Computed values

Compound; Space group; Case; Theory; Remark; Substitution energy [eV]
PdTe2O5; #15; Se dopant on a Te site, 1 out of 8; GGA-PBEsol; doubtful: it relaxed to a cell whose proportions differ from the given one's by over 8%; 0.58
Zr2Ta2MoC5; #8; B dopant on a C site (next to 6 Ta), 1 out of 15; r2SCAN+SOC; doubtful: it includes the strain energy of another functional's geometry; 0.02